La4RuAu3 (space group Pm), (100) surface, ending in La over Ru and, on the other side, ending in LaAu over Au | r²SCAN | average surface energy 0.87 J/m^2 | mean direction-averaged surface stress (tensile positive) 1.2 N/m
TaP (space group No. 109), (103)-oriented surface, Ta-terminated, with TaP beneath and, on the other side, P-terminated, with TaP beneath | r²SCAN | average surface energy 2.51 J/m^2 | mean direction-averaged surface stress (tensile positive) 1.5 N/m
Sc4S3 (space group Cmmm), (110) surface, ending in S over 2 Sc and, on the other side, ending in 2 Sc over 2 S | r²SCAN | average surface energy 1.35 J/m^2 | mean direction-averaged surface stress (tensile positive) 1.1 N/m
Cu$_{2}$HgGeTe$_{2}$S$_{2}$ (space group No. 42), (111)-oriented surface, Hg-terminated, with S beneath and, on the other side, Te-terminated, with Cu beneath | r²SCAN | average surface energy 0.37 J/m^2 | mean direction-averaged surface stress (tensile positive) 0.7 N/m
Ti$_{3}$Ta$_{3}$Si$_{4}$ (space group No. 38), (011)-oriented surface, Si-terminated, with Ti, Ti, Si, Ta, Si and Ta beneath and, on the other side, Ta-terminated, with Si and Ti beneath | r²SCAN | average surface energy 2.69 J/m^2 | mean direction-averaged surface stress (tensile positive) 1.7 N/m
Sr$_{7}$Nb$_{6}$O$_{21}$ (space group No. 148), (10-11)-oriented surface, terminated by O (out of SrO$_{2}$), with O beneath and, on the other side, SrO$_{2}$-terminated, with SrO (out of SrO$_{2}$) and NbO$_{2}$ beneath | r²SCAN | average surface energy 1.32 J/m^2 | mean direction-averaged surface stress (tensile positive) 0.4 N/m
YMgGa (space group No. 189), (0001)-oriented surface, Mg$_{3}$Ga$_{2}$-terminated, with Y$_{3}$Ga beneath and, on the other side, Y$_{3}$Ga-terminated, with Mg$_{3}$Ga$_{2}$ beneath | r²SCAN | average surface energy 1.42 J/m^2 | mean direction-averaged surface stress (tensile positive) -0.1 N/m
L12 Fe$_{3}$Ga, (100)-oriented surface, FeGa-terminated, with 2 Fe beneath and, on the other side, terminated by 2 Fe, with FeGa beneath | r²SCAN | average surface energy 2.22 J/m^2 | mean direction-averaged surface stress (tensile positive) 2.4 N/m
Y$_{4}$PdAg$_{2}$Ga (space group No. 166), (10-11)-oriented surface, Pd-terminated, with Y beneath and, on the other side, Y-terminated, with Ag, Y and Ga beneath | r²SCAN | average surface energy 1.27 J/m^2 | mean direction-averaged surface stress (tensile positive) 0.6 N/m
Pb3ZrTi2O9 (space group Pmm2), (010) surface, ending in PbO over TiO2, PbO and TiO2 and, on the other side, ending in ZrO2 over PbO | r²SCAN | average surface energy 0.83 J/m^2 | mean direction-averaged surface stress (tensile positive) 2.4 N/m
Sr$_{6}$Al$_{7}$O$_{16}$ (space group No. 220), (211)-oriented surface, O-terminated, with SrO$_{2}$ beneath and, on the other side, O-terminated, with O and Sr beneath | r²SCAN | average surface energy 1.14 J/m^2 | mean direction-averaged surface stress (tensile positive) 0.4 N/m
MnFeB$_{2}$ (space group No. 38), (001)-oriented surface, Fe-terminated, with B beneath and, on the other side, Mn-terminated, with B beneath | r²SCAN | average surface energy 2.55 J/m^2 | mean direction-averaged surface stress (tensile positive) 1.8 N/m
antiperovskite La$_{3}$InC, (111)-oriented surface, La$_{3}$In-terminated, with C beneath and, on the other side, C-terminated, with La$_{3}$In beneath | r²SCAN | average surface energy 0.93 J/m^2 | mean direction-averaged surface stress (tensile positive) 1.0 N/m
DyPdZn (space group P-62m), (10-10) surface, ending in half a plane of Zn over Pd and, on the other side, ending in half a plane of Zn over DyPdZn | r²SCAN | average surface energy 1.32 J/m^2 | mean direction-averaged surface stress (tensile positive) 0.4 N/m
CdAlSbS (space group R3m), (10-11) surface, ending in Cd over Sb and, on the other side, ending in S over Al | r2SCAN+rVV10 | average surface energy 0.78 J/m^2 | mean direction-averaged surface stress (tensile positive) -0.1 N/m
AgMg$_{2}$InSe$_{4}$ (space group No. 8), (001)-oriented surface, Se-terminated, with In beneath and, on the other side, Se-terminated, with Mg beneath | r2SCAN+rVV10 | average surface energy 0.58 J/m^2 | mean direction-averaged surface stress (tensile positive) 0.8 N/m
ZrTi3N4 (space group Pm-3m), (100) surface, ending in Ti2N2 over ZrTiN2 and, on the other side, ending in ZrTiN2 over Ti2N2 | r²SCAN | average surface energy 1.45 J/m^2 | mean direction-averaged surface stress (tensile positive) 3.4 N/m
Ca$_{7}$Ni$_{4}$Sn$_{13}$ (space group No. 83), (100)-oriented surface, terminated by half a plane of Ca, with Ca and Sn beneath and, on the other side, terminated by half a plane of Ca, with Sn beneath | r²SCAN | average surface energy 0.81 J/m^2 | mean direction-averaged surface stress (tensile positive) 0.7 N/m
MgZn$_{3}$F$_{8}$ (space group No. 8), (110)-oriented surface, F-terminated, with F and Mg beneath and, on the other side, F-terminated, with F and Zn beneath | r²SCAN | average surface energy 0.42 J/m^2 | mean direction-averaged surface stress (tensile positive) 0.9 N/m
Y$_{11}$Sn$_{10}$ (space group No. 139), (110)-oriented surface, terminated by 2 Sn, with 2 Sn and YSn$_{2}$ beneath and, on the other side, terminated by 2 Sn, with YSn$_{2}$ beneath | r²SCAN | average surface energy 1.02 J/m^2 | mean direction-averaged surface stress (tensile positive) 1.4 N/m
Ca$_{3}$AuAl$_{3}$Si$_{2}$ (space group No. 189), (0001)-oriented surface, Al$_{3}$Si$_{2}$-terminated, with Ca$_{3}$Au beneath and, on the other side, Ca$_{3}$Au-terminated, with Al$_{3}$Si$_{2}$ beneath | r²SCAN | average surface energy 1.47 J/m^2 | mean direction-averaged surface stress (tensile positive) 1.0 N/m
Ca3Ni4Si4 (space group I-43m), (211) surface, ending in Si over 2 Si and, on the other side, ending in CaNiSi over 2 Ni | r²SCAN | average surface energy 1.46 J/m^2 | mean direction-averaged surface stress (tensile positive) 0.9 N/m
Mn2Ge (space group P63/mmc), (10-10) surface, ending in half a plane of MnGe over MnGe and 2 Mn and, on the other side, ending in half a plane of MnGe over 2 Mn | r²SCAN | average surface energy 1.32 J/m^2 | mean direction-averaged surface stress (tensile positive) 1.6 N/m
YSc$_{2}$AlC (space group No. 123), (100)-oriented surface, ScAl-terminated, with YScC beneath and, on the other side, YScC-terminated, with ScAl beneath | r²SCAN | average surface energy 1.44 J/m^2 | mean direction-averaged surface stress (tensile positive) 0.9 N/m
AlTi$_{4}$N$_{3}$ (space group No. 194), (0001)-oriented surface, Al-terminated, with Ti beneath and, on the other side, Ti-terminated, with N beneath | r²SCAN | average surface energy 2.47 J/m^2 | mean direction-averaged surface stress (tensile positive) 1.7 N/m
Cu$_{2}$HgGeTeS$_{3}$ (space group No. 8), (110)-oriented surface, terminated by half a plane of Hg, with Te beneath and, on the other side, terminated by half a plane of Hg, with S beneath | r²SCAN | average surface energy 0.34 J/m^2 | mean direction-averaged surface stress (tensile positive) 0.5 N/m
CdBeS$_{2}$ (space group No. 26), (100)-oriented surface, BeS-terminated, with CdS beneath and, on the other side, CdS-terminated, with BeS beneath | r²SCAN | average surface energy 0.40 J/m^2 | mean direction-averaged surface stress (tensile positive) 0.4 N/m
Ni$_{3}$Pt$_{4}$ (space group No. 146), (10-11)-oriented surface, Ni-terminated, with Pt, Pt, Pt, Ni and Pt beneath and, on the other side, Ni-terminated, with Pt, Ni and Pt beneath | r²SCAN | average surface energy 2.11 J/m^2 | mean direction-averaged surface stress (tensile positive) 1.4 N/m
MnCo (space group No. 221), (100)-oriented surface, Mn-terminated, with Co beneath and, on the other side, Co-terminated, with Mn beneath | r²SCAN | average surface energy 2.32 J/m^2 | mean direction-averaged surface stress (tensile positive) 1.6 N/m
GaMo$_{4}$Se$_{8}$ (space group No. 216), (311)-oriented surface, terminated by Mo (out of GaMo), with 2 Se and Mo beneath and, on the other side, Se-terminated, with Se, Ga (out of GaMo) and 2 Mo beneath | r²SCAN | average surface energy 0.57 J/m^2 | mean direction-averaged surface stress (tensile positive) 0.6 N/m
LiRuIn2 (space group Fm-3m), (111) surface, ending in Li over In and, on the other side, ending in In over Ru | r²SCAN | average surface energy 0.97 J/m^2 | mean direction-averaged surface stress (tensile positive) 1.6 N/m
LaZn$_{2}$GaAl (space group No. 44), (011)-oriented surface, Zn-terminated, with Zn and Ga beneath and, on the other side, La-terminated, with Al beneath | r²SCAN | average surface energy 1.33 J/m^2 | mean direction-averaged surface stress (tensile positive) 0.6 N/m